the Rh atom adsorbed on Rh–Si-terminated B20-RhSi(100) (ideal cut, lowest-energy termination) was studied in r2SCAN (remark: not checked against measurements), where its effective formation energy at 300 °C relative to the stoichiometric bulk crystal equals 1.15 eV.